When W3GeSi5 [Fmm2] is calculated with HSE06, the DOS within ~0.4 eV of EF is 0.074 states/eV per atom.
We ran HSE06 on the Al2PAs(11-20) surface [P-6m2] (9.1 Å film) and found that its calculated minimum direct band gap is 1.681 eV.
When the La3GaSi(100) surface [P21/m] (13.7 Å film) is calculated with BLYP, the E_vac − EF is 3.17 eV.
When the Ti6Pb2O(10-10) surface [P-3m1] (20.6 Å film) is calculated with LDA, the calculated band-gap energy is 0.00 eV.
When the ZnInGa(001) surface [C2/m] (11.9 Å film) is calculated with PBEsol, the surface energy is 0.80 J m-2.
When ZrTiSi [I4/mmm] is calculated with LDA (remark: doubtful: it includes the strain energy of another functional's geometry), the formation enthalpy is -0.82 eV per atom.
We ran PBEsol on the Si_Al defect in L21-TiNi2Al (1 in 8) and found that its DOS within ~0.4 eV of EF is 0.756 states/eV per atom.
We ran r2SCAN on the Zr3RuZn2(10-10) surface [P-3m1] (15.9 Å film) and found that its average nearest-neighbor distance is 2.786 Å, its z_max − z_min of the slab's atomic positions is 15.04 Å and its minimum nearest-neighbour distance is 2.700 Å.